Computed values

Calculations on the recoil ejection of Si(NH2) from the surface of rearranged form of amorphous Si3N4 with NH2 and NH (kick along the outward normal to the group Si(NH2) as a whole, which has 3 Si-N bonds to the surface and whose Si lies 2.25 Å below the highest atom, 1.16 nm² cell at 0 K, one trajectory after a recoil of 15.18 eV) with r²SCAN molecular dynamics (remark: a learned potential made the glass) yield a sphere-integrated magnetic moment on the Si(NH2) fragment after 132.42 fs of 0.34 μ_B and a sphere-integrated magnetic moment on the Si(NH2) fragment after 186.79 fs of 0.13 μ_B.